DFT results

HfMo2O6 [P21/c] by r²SCAN → formation energy -2.65 eV per atom
Na<sub>2</sub>Cd<sub>2</sub>OTe<sub>2</sub> [C2/m] by r²SCAN → density ρ 5.03 g/cm3, formation energy with respect to competing phases 96 meV atom⁻¹, crystal binding energy relative to isolated atoms 2.58 eV per atom
HfMo<sub>3</sub>O<sub>6</sub> [P2/m] by r²SCAN → atomic volume 12.3 Å³/atom
Lu2Fe9Ga [P-6m2], (21-30) surface by r²SCAN → surface energy per unit area 1.97 J m⁻²